{"compound": "Ga3Sr2Ge", "space_group": "Fmmm, orthorhombic", "method": "DFT-r2SCAN", "remark": "metallic, and in good metals electrons carry most of the heat", "B/G": 1.16, "longitudinal sound velocity v_L [km s⁻¹]": 4.68, "transverse acoustic velocity [km s⁻¹]": 2.96, "average speed of sound [km s⁻¹]": 3.26, "Debye temperature (Θ_D) [K]": 331, "κ_min [W m-1 K-1]": 0.69}
{"compound": "C22H22O4", "space_group": "P-1, triclinic", "method": "r2SCAN+rVV10", "B/G": 2.59, "longitudinal sound velocity v_L [km s⁻¹]": 3.90, "transverse acoustic velocity [km s⁻¹]": 1.97, "average speed of sound [km s⁻¹]": 2.21, "Debye temperature (Θ_D) [K]": 319, "κ_min [W m-1 K-1]": 1.0}
{"compound": "infinite-layer FeSrO2", "method": "r2SCAN+U", "B/G": 1.71, "longitudinal sound velocity v_L [km s⁻¹]": 6.27, "transverse acoustic velocity [km s⁻¹]": 3.59, "average speed of sound [km s⁻¹]": 3.99, "Debye temperature (Θ_D) [K]": 495, "κ_min [W m-1 K-1]": 1.3}
{"compound": "Au3La2Ge", "space_group": "Pmm2, orthorhombic", "method": "DFT-r2SCAN", "remark": "metallic, and in good metals electrons carry most of the heat", "B/G": 3.15, "longitudinal sound velocity v_L [km s⁻¹]": 3.33, "transverse acoustic velocity [km s⁻¹]": 1.57, "average speed of sound [km s⁻¹]": 1.77, "Debye temperature (Θ_D) [K]": 182, "κ_min [W m-1 K-1]": 0.43}
{"compound": "SrBi2O6", "space_group": "P-31m", "method": "DFT-r2SCAN", "B/G": 2.19, "longitudinal sound velocity v_L [km s⁻¹]": 4.38, "transverse acoustic velocity [km s⁻¹]": 2.33, "average speed of sound [km s⁻¹]": 2.61, "Debye temperature (Θ_D) [K]": 308, "κ_min [W m-1 K-1]": 0.79}
{"compound": "RuCo2Mn3As3", "space_group": "Amm2, orthorhombic", "method": "DFT-r2SCAN", "remark": "metallic, and in good metals electrons carry most of the heat", "B/G": 2.33, "longitudinal sound velocity v_L [km s⁻¹]": 5.05, "transverse acoustic velocity [km s⁻¹]": 2.64, "average speed of sound [km s⁻¹]": 2.95, "Debye temperature (Θ_D) [K]": 367, "κ_min [W m-1 K-1]": 1.0}
{"compound": "K7NbS6O24", "space_group": "R-3, rhombohedral", "method": "DFT-r2SCAN", "B/G": 1.82, "longitudinal sound velocity v_L [km s⁻¹]": 4.30, "transverse acoustic velocity [km s⁻¹]": 2.42, "average speed of sound [km s⁻¹]": 2.69, "Debye temperature (Θ_D) [K]": 316, "κ_min [W m-1 K-1]": 0.79}
{"compound": "IrSrN", "space_group": "P42/mmc, tetragonal", "method": "DFT-r2SCAN", "remark": "metallic, and in good metals electrons carry most of the heat", "B/G": 2.08, "longitudinal sound velocity v_L [km s⁻¹]": 4.74, "transverse acoustic velocity [km s⁻¹]": 2.56, "average speed of sound [km s⁻¹]": 2.86, "Debye temperature (Θ_D) [K]": 322, "κ_min [W m-1 K-1]": 0.78}
{"compound": "cubic InN", "experiment": "InN (P63mc): Debye temperature 660 K (298 K)", "method": "DFT-r2SCAN", "B/G": 2.54, "longitudinal sound velocity v_L [km s⁻¹]": 5.57, "transverse acoustic velocity [km s⁻¹]": 2.83, "average speed of sound [km s⁻¹]": 3.17, "Debye temperature (Θ_D) [K]": 378, "κ_min [W m-1 K-1]": 1.0}
{"compound": "AgCu2Pt9", "space_group": "P4/mmm, tetragonal", "method": "DFT-r2SCAN", "remark": "metallic, and in good metals electrons carry most of the heat", "B/G": 3.33, "longitudinal sound velocity v_L [km s⁻¹]": 4.23, "transverse acoustic velocity [km s⁻¹]": 1.96, "average speed of sound [km s⁻¹]": 2.20, "Debye temperature (Θ_D) [K]": 267, "κ_min [W m-1 K-1]": 0.75}
{"compound": "Zn2RhNiBa4", "space_group": "P-6m2, hexagonal", "method": "r2SCAN+rVV10", "remark": "metallic, and in good metals electrons carry most of the heat", "B/G": 3.77, "longitudinal sound velocity v_L [km s⁻¹]": 2.40, "transverse acoustic velocity [km s⁻¹]": 1.06, "average speed of sound [km s⁻¹]": 1.20, "Debye temperature (Θ_D) [K]": 108, "κ_min [W m-1 K-1]": 0.23}
{"compound": "La2Al3Sn3", "space_group": "Pmmm", "method": "DFT-r2SCAN", "remark": "metallic, and in good metals electrons carry most of the heat", "B/G": 2.43, "longitudinal sound velocity v_L [km s⁻¹]": 3.91, "transverse acoustic velocity [km s⁻¹]": 2.01, "average speed of sound [km s⁻¹]": 2.25, "Debye temperature (Θ_D) [K]": 230, "κ_min [W m-1 K-1]": 0.52}